[DFT (PBEsol)] VNaS2 (#12), +4.5% (001) biaxial strain (remark: doubtful): density of states within about 0.4 eV of the Fermi energy = 0.746 states/eV per atom
[DFT-LDA] simple cubic Sb, at p = 4 GPa (remark: doubtful): density of states within about 0.2 eV of the Fermi energy = 0.439 states/eV per atom